formula; theory; new Cu–C bond length in the first product [Å]; Cu–C Mayer bond order in the first product (new bond); Hirshfeld charge of Cu in the first product [e]; new Ga–Cl bond length in the second product [Å]; Mayer bond index for the Ga-Cl bond formed in the second product; q_Hirshfeld(Ga) in product 2 [e]
gas-phase ligand exchange between CuCl and Ga(CH3)3 to form Cu(CH3) and Ga(CH3)2Cl; ωB97X-D3(BJ); 1.91; 1.11; 0.27; 2.17; 1.04; 0.53